Simulation summary

Q: What does transition-state theory on rev-vdW-DF2//r2SCAN+rVV10 give for the reaction C2H3O2* → CH3* + CO2 at a full inhibitor layer of acetic acid (bound by AcOH + OH* → C2H3O2* + H2O; 3.8 per nm²) on disordered RuO2 layer on Ru(0001), with 3.8 OH per nm² (a model of ruthenium's native oxide) (1.57 nm² cell) (remark: r2SCAN+rVV10 missed its lab check on layers' densities and losses; a higher saddle may lie on the way; a structure isn't fully relaxed; faster ways of decomposing weren't searched; its electronic state is in doubt; one patch of a glass that a learned potential made; the loss may only thin the layer)?
A: The log10 of the net rate per site in s⁻¹, ignoring competing reactions (150 °C) is -9.1, the log10 of the net rate per site in s⁻¹, ignoring competing reactions (250 °C) is -4.7, the log10 of the net rate per site in s⁻¹, ignoring competing reactions (350 °C) is -1.8 and the log10 of the net rate per site in s⁻¹, ignoring competing reactions (450 °C) is 0.3.

Q: What does transition-state theory on optB88-vdW//r2SCAN+rVV10 give for the reaction [C8H17S]* + HfCp(NMe2)3 → NMe2* + [C8H17S]Hf(C5H5)(NMe2)2 (HfCp(NMe2)3 = (cyclopentadienyl)tris(dimethylamido)hafnium) at a full inhibitor layer of 1-octanethiol (bound by OctSH → C8H17S* + ½ H2; 5.7 per nm²), less one molecule per cell, on clean Ru(0001) (in-plane cell area 1.57 nm², pressure of the gas 10 Pa) (remark: not checked against measurements; from a constrained structure, not a true saddle; the final products' energy is unknown; the reference layer relaxed to a lower form; with estimated vibrations)?
A: The log10 of the net rate per site in s⁻¹, ignoring competing reactions (150 °C) is -67.7, the log10 of the net rate per site in s⁻¹, ignoring competing reactions (250 °C) is -56.1 and the log10 of the net rate per site in s⁻¹, ignoring competing reactions (350 °C) is -48.2.

Q: What does transition-state theory on rev-vdW-DF2//r2SCAN+rVV10 give for the reaction CoCp(CO)2 → Co(CO)2* + C5H5* (CoCp(CO)2 = dicarbonyl(cyclopentadienyl)cobalt) at a full inhibitor layer of aniline (bound by aniline → C6H6N* + ½ H2; 5.4 per nm²) on clean Cu(111) (in-plane cell area 1.48 nm², pressure of the gas 10 Pa) (remark: not checked against measurements; a surface atom is drawn up, over an unknown barrier; from a constrained structure, not a true saddle; its electronic state is in doubt; the final products' energy is unknown; with estimated vibrations)?
A: The log10 of the net rate per site in s⁻¹, ignoring competing reactions (150 °C) is -33.1, the log10 of the net rate per site in s⁻¹, ignoring competing reactions (250 °C) is -26.9 and the log10 of the net rate per site in s⁻¹, ignoring competing reactions (350 °C) is -22.7.

Task: estimate the transition-state theory on optB88-vdW//r2SCAN+rVV10 result for the reaction O-H* + MoO2Cl2 → O-MoO2Cl* + HCl at a full inhibitor layer of butylphosphonic acid (bound by BuPO3H2 → PC4H10O3* + H*; 2.8 per nm²) on wurtzite CoO(0001) with 5.7 bridging OH per nm² (a model of cobalt's native oxide) (1.40 nm² cell, gas at 10 Pa) (remark: not checked against measurements; an unconfirmed saddle; its electronic state is in doubt; other bonds change too; this method nearly closes the oxide's gap; with estimated vibrations).
Answer: log10 of the net rate per site in s⁻¹, ignoring competing reactions (250 °C) 2.6, log10 of the net rate per site in s⁻¹, ignoring competing reactions (400 °C) 1.6 and log10 of the net rate per site in s⁻¹, ignoring competing reactions (550 °C) 1.0